Calculated properties

crystal  space group  method  result
MgAl2SiN4  Pmn21  the RPA on formation and cohesion (on r²SCAN's orbitals)  RPA formation energy -1.46 eV atom⁻¹; RPA cohesive energy 5.38 eV atom⁻¹
Cs2Se2O7  No. 1  the RPA on formation and cohesion (on r²SCAN's orbitals)  RPA formation energy -1.28 eV atom⁻¹